First-principles data

[GGA-PBEsol] rhombohedral NaPO3 (R-3c): heat of formation = -1.67 eV atom⁻¹ [expt.: (NaPO3)3 (Pnma): formation enthalpy -873 kcal/mol (298 K)]
[PBE+D3] trigonal ZnAl2SnO6 (P-3m1) (remark: doubtful: it includes the strain energy of another functional's geometry): heat of formation = -2.13 eV atom⁻¹
[GGA-PBEsol] trigonal ordered ZrSe0.5Te1.5 (P3m1) (remark: doubtful: it includes the strain energy of another functional's geometry): heat of formation = -0.88 eV atom⁻¹
[GGA-PBEsol] rocksalt GeS (Fm-3m) (remark: doubtful: it includes the strain energy of another functional's geometry): heat of formation = -0.29 eV atom⁻¹ [expt.: GeS (orthorhombic, Pnma): formation enthalpy -69 kJ/mol]